Calculated properties

compound & system & method & remark & harmonic wavenumber of the band's lowest mode [cm-1] & harmonic wavenumber of the band's highest mode [cm-1] & harmonic wavenumber (as seen by a field normal to the surface) [cm-1] & harmonic wavenumber (as seen by a field parallel to the surface) [cm-1] \\
\hline
SiO$_{2}$ (amorphous, surface OH: 4.1 nm⁻²) & band of the Si-O stretch of OH bonded to Si (mixed with the motion of the slab's own bonds; the lower in wavenumber of 2 such; 4 modes per cell) at the reacting site before the step O-H* + Hf(NEtMe)4 → O-Hf(NEtMe)3* + HNEtMe, 1.5 nm² cell & r2SCAN+rVV10 & such values missed their lab check in r2SCAN+rVV10; one small patch, and a learned potential made the glass & 917 & 998 & 992 & 952 \\